GeSi3 (11-20) surface (P3m1), H-capped slab of thickness 7.8 Å
functional: MACE-MPA-0 (machine-learned potential)
surface energy relative to the bulk and H2 molecules: 0.086 J/m²

3C-SiC (110) surface, H-capped slab of thickness 7.7 Å
functional: PET-OMAD-S+D3(BJ) (machine-learned potential)
surface energy relative to the bulk and H2 molecules: 0.295 J/m²

Sn2GeSi (11-20) surface (R3m), H-capped slab of thickness 8.5 Å
functional: DFT (PBEsol)
surface energy relative to the bulk and H2 molecules: 0.161 J/m²

SnSi3 (P3m1), (11-20) surface, 6.0 Å film, hydrogen-capped
functional: MACE-MPA-0 (machine-learned potential)
surface energy relative to the bulk and H2 molecules: 0.076 J/m²

C (Fd-3m), (111) surface, 12.3 Å film, hydrogen-capped
functional: optB88-vdW
remark: doubtful: it includes the strain energy of another functional's geometry
surface energy relative to the bulk and H2 molecules: -0.645 J/m²

c-Si (111) surface, H-capped slab of thickness 15.7 Å
functional: DFT (r2SCAN)
surface energy relative to the bulk and H2 molecules: 0.124 J/m²

diamond-cubic Ge (Fd-3m), (001) surface, 4.3 Å film, hydrogen-capped
functional: PET-OMat-S (machine-learned potential)
surface energy relative to the bulk and H2 molecules: 0.455 J/m²

SnSiGe2 (11-20) surface (P3m1), H-capped slab of thickness 8.2 Å
functional: DFT (PBE)
remark: doubtful: it includes the strain energy of another functional's geometry
surface energy relative to the bulk and H2 molecules: 0.294 J/m²

SnGe (R-3m), (11-20) surface, 8.6 Å film, hydrogen-capped
functional: DFT (r2SCAN)
remark: doubtful: it includes the strain energy of another functional's geometry
surface energy relative to the bulk and H2 molecules: 0.254 J/m²

zinc-blende SiGe (110) surface, H-capped slab of thickness 9.8 Å
functional: PET-OMAD-S (machine-learned potential)
surface energy relative to the bulk and H2 molecules: 0.228 J/m²

Ge5Si (100) surface (I-4m2), H-capped slab of thickness 4.0 Å
functional: DFT (LDA)
remark: doubtful: it includes the strain energy of another functional's geometry
surface energy relative to the bulk and H2 molecules: 0.142 J/m²

SiSn (010) surface (Cm), H-capped slab of thickness 8.4 Å
functional: DFT (PBEsol)
surface energy relative to the bulk and H2 molecules: 0.229 J/m²